nitrided SiO2 on the 4H-SiC{0001} faces, C atom (bonded to 1 H at 1.09 Å and 3 Si at 1.98 to 2.02 Å; 4.5 Å from the defect's centre; 0.5 Å into the amorphous SiO2 from the interface at the Si face (0001) of 4H-SiC) at an O vacancy with added 2 H (charge 0; 1.3 Å into the amorphous SiO2 from the interface at the Si face (0001) of 4H-SiC) in a stack / HSE06 ΔSCF (remark: atoms' shifts narrowly missed their lab check; one small model of the interface; includes this model's interface dipole) / core-level C 1s binding-energy shift (relative to the mean line inside the 4H-SiC without the defect) 0.49 eV
(101)-oriented alpha-cristobalite SiO2 with 4.9 Q3 Si-OH surface sites per nm², band of the symmetric N-C stretch of CH2 bonded to C and N (mixed with the Si-N stretch of N bonded to two C and Si; C-C stretch of CH3 bonded to C; one mode per cell) at the reacting site after the step O-H* + SiMe3(NEt2) → O-SiMe2(NEt2)* + CH4, 1.6 nm² surface cell / rev-vdW-DF2 (remark: not checked against measurements; the product may have lower forms) / infrared intensity (per cell, field normal to the surface) 0.1 km/mol
orthorhombic Si2N2O (Cmc21, No. 36), vanadium-for-Si substitution, M_tot = 2 μ_B at q = -1, M_tot = 3 μ_B at q = -2 / DD-r²SCAN / transition level above valence band (-1/-2) 6.97 eV / transition level below conduction band (-1/-2) 1.08 eV
glassy Ga2O3, Ga atom (bonded to 4 O; 3.59 Å from the defect) at an O vacancy (charge +2; the missing O was bonded to 3 Ga; nearest metals Ga at 2.4 Å, Ga at 2.7 Å, Ga at 2.8 Å, Ga at 3.0 Å and Ga at 3.0 Å) / HSE06 on r²SCAN geometries (remark: such values missed their lab check; a learned potential made the glass) / quadrupole coupling C_Q of ⁷¹Ga -6.4 MHz
clean, distorted cubic TaN(100) surface, surface N atom (bonded to 5 Ta, and to Ta of the adsorbate; 0.6 Å below the adsorbate-free surface's top heavy atom) beside intact adsorbed TaCl5, adsorbed at an areal density of 0.65/nm² / PBEsol ΔSCF on r²SCAN+rVV10 geometries (remark: its lab check passed, but had no case like this; the thin slab distorts; the surface is metastable, as it has a lower form; the slab is probably too thin, so it may be 0.4 eV off) / core-level N 1s binding energy (from the Fermi level, calibrated to one measured line) 398.27 eV / core-level N 1s binding-energy shift (relative to the substrate's own line) -0.36 eV
luzonite Ga3AlAs4 (P-43m, No. 215), Na-for-Ga substitution, ordered compound, μi set to the pure elements / r²SCAN with HSE06 band edges (remark: not checked against measurements) / formation energy with Fermi level in mid gap 1.93 eV / most stable charge with Fermi level in mid gap -2 e
amorphous In-Ga oxide (In:Ga = 2:1), O atom (bonded to 3 In and 1 Ga; 3.69 Å from the defect) at interstitial H (charge -1; as H on metal; nearest metals In at 1.7 Å, Ga at 2.6 Å, In at 2.8 Å, In at 3.0 Å and In at 3.4 Å) / DFT-r2SCAN (remark: such values missed their lab check; a learned potential made the glass; usually not the lowest form at this charge; includes a lasting rearrangement of the glass) / quadrupole coupling C_Q of ¹⁷O -2.87 MHz / field-gradient asymmetry η 0.34
reaction Mo(CH2CHCH2)Cp(CO)2* → Mo(CH2CCH2)Cp(CO)2* + H* on Mo(321) precovered with 10.8 NH per nm², supercell area of 1.67 nm² / harmonic transition-state theory on optB88-vdW//rev-vdW-DF2 (remark: the same calculation in rev-vdW-DF2 missed its lab check on clean surfaces' barriers; may be too fast, as any rise to the separated fragments isn't counted) / log10 of the reaction probability per collision from the gas (300 °C, if the layer doesn't block it) -7.2